## NaUICl4 [C2/m]
r2SCAN+U results
valence-band effective DOS at 300 K: 1.1e+21 per cm³
splitting between the top valence band and the next same-spin band: 0.01 eV
energy distance to the opposite-spin VBM: 0.55 eV

## MgVF$_{6}$ [#12]
r2SCAN+U results
valence-band effective DOS at 300 K: 2e+21 per cm³
splitting between the top valence band and the next same-spin band: 2.45 eV
energy distance to the opposite-spin VBM: 2.57 eV

## TlSr$_{3}$NiO$_{6}$ [#15]
r2SCAN+U results
valence-band effective DOS at 300 K: 2.2e+20 per cm³
splitting between the top valence band and the next same-spin band: 0.00 eV
energy distance to the opposite-spin VBM: 0.48 eV

## Rb$_{4}$AmF$_{10}$ [#12]
DFT (r2SCAN) results
valence-band effective DOS at 300 K: 1.5e+21 per cm³
splitting between the top valence band and the next same-spin band: 0.48 eV
energy distance to the opposite-spin VBM: 0.60 eV

## KPaVO$_{5}$ [#15]
DFT (r2SCAN) results
valence-band effective DOS at 300 K: 4.4e+20 per cm³
splitting between the top valence band and the next same-spin band: 0.00 eV
energy distance to the opposite-spin VBM: 2.92 eV

## HgV$_{2}$(P$_{2}$O$_{7}$)$_{2}$ [#2]
r2SCAN+U results
valence-band effective DOS at 300 K: 8.6e+20 per cm³
splitting between the top valence band and the next same-spin band: 0.04 eV
energy distance to the opposite-spin VBM: 1.97 eV

## Pr2S5U [Pnma]
DFT (r2SCAN) results
valence-band effective DOS at 300 K: 9.9e+19 per cm³
splitting between the top valence band and the next same-spin band: 0.00 eV
energy distance to the opposite-spin VBM: 1.06 eV

## Cs$_{2}$AmCl$_{4}$ [#139]
r2SCAN+rVV10 results
valence-band effective DOS at 300 K: 2e+20 per cm³
splitting between the top valence band and the next same-spin band: 0.00 eV

## NaCrGe2O6 [C2/c]
r2SCAN+U results
valence-band effective DOS at 300 K: 3.3e+20 per cm³
splitting between the top valence band and the next same-spin band: 0.02 eV
energy distance to the opposite-spin VBM: 0.94 eV

## Ba$_{7}$Ir(BO$_{3}$)$_{6}$ [#148]
DFT (r2SCAN) results
valence-band effective DOS at 300 K: 6.5e+20 per cm³
splitting between the top valence band and the next same-spin band: 0.23 eV
energy distance to the opposite-spin VBM: 0.20 eV

## RbCo(SeO$_{4}$)$_{2}$ [#2]
r2SCAN+U results
valence-band effective DOS at 300 K: 2.4e+20 per cm³
splitting between the top valence band and the next same-spin band: 0.01 eV
energy distance to the opposite-spin VBM: 0.05 eV

## Li$_{2}$Yb$_{5}$O$_{4}$(BO$_{3}$)$_{3}$ [#11]
DFT (r2SCAN) results
valence-band effective DOS at 300 K: 5.5e+20 per cm³
splitting between the top valence band and the next same-spin band: 0.07 eV
energy distance to the opposite-spin VBM: 0.01 eV

## AmGe(PO$_{4}$)$_{2}$ [#12]
DFT (r2SCAN) results
valence-band effective DOS at 300 K: 2.7e+21 per cm³
splitting between the top valence band and the next same-spin band: 0.00 eV

## Am(CN2)Cl [P21/m]
DFT (r2SCAN) results
valence-band effective DOS at 300 K: 8.3e+19 per cm³
splitting between the top valence band and the next same-spin band: 0.13 eV
energy distance to the opposite-spin VBM: 1.08 eV

## Cl2Cs2F4Ir [I4/mmm]
r2SCAN+rVV10 results
valence-band effective DOS at 300 K: 2.1e+20 per cm³
splitting between the top valence band and the next same-spin band: 0.00 eV
energy distance to the opposite-spin VBM: 0.21 eV

## AgSn$_{4}$(PO$_{4}$)$_{6}$ [#2]
DFT (r2SCAN) results
valence-band effective DOS at 300 K: 2.2e+20 per cm³
splitting between the top valence band and the next same-spin band: 0.01 eV
energy distance to the opposite-spin VBM: 0.08 eV

## Na$_{9}$GdSi$_{4}$S$_{12}$ [#5]
DFT (r2SCAN) results
valence-band effective DOS at 300 K: 3e+20 per cm³
splitting between the top valence band and the next same-spin band: 0.16 eV
energy distance to the opposite-spin VBM: 0.01 eV

## Gd$_{3}$NbO$_{7}$ [#2]
DFT (r2SCAN) results
valence-band effective DOS at 300 K: 1.1e+20 per cm³
splitting between the top valence band and the next same-spin band: 0.05 eV
energy distance to the opposite-spin VBM: 0.13 eV

## Ba$_{4}$FeTi$_{2}$O$_{10}$ [#64]
r2SCAN+U results
valence-band effective DOS at 300 K: 7e+20 per cm³
splitting between the top valence band and the next same-spin band: 0.00 eV
energy distance to the opposite-spin VBM: 0.46 eV

## Ni$_{2}$CoO$_{2}$(BO$_{3}$) ludwigite
r2SCAN+U results
valence-band effective DOS at 300 K: 3.4e+19 per cm³
splitting between the top valence band and the next same-spin band: 0.05 eV
energy distance to the opposite-spin VBM: 0.43 eV

## blue vitriol (CuSO$_{4}$·5H$_{2}$O)
r2SCAN+rVV10 results
valence-band effective DOS at 300 K: 9.6e+20 per cm³
splitting between the top valence band and the next same-spin band: 0.24 eV
energy distance to the opposite-spin VBM: 0.54 eV

## CsTlNiBr$_{6}$ [#149]
r2SCAN+U+rVV10 results
valence-band effective DOS at 300 K: 5e+20 per cm³
splitting between the top valence band and the next same-spin band: 0.00 eV
energy distance to the opposite-spin VBM: 0.14 eV

## namansilite (NaMnSi$_{2}$O$_{6}$)
r2SCAN+U results
valence-band effective DOS at 300 K: 3.4e+20 per cm³
splitting between the top valence band and the next same-spin band: 0.22 eV
energy distance to the opposite-spin VBM: 1.32 eV

## Cs$_{2}$Tl$_{2}$MnCl$_{6}$ [#12]
r2SCAN+U+rVV10 results
valence-band effective DOS at 300 K: 8.4e+19 per cm³
splitting between the top valence band and the next same-spin band: 0.26 eV
energy distance to the opposite-spin VBM: 0.48 eV